With r2SCAN, we obtain for SnSi₅CGe₅ [P3m1, No. 156] an atomic volume of 21 Å3/atom.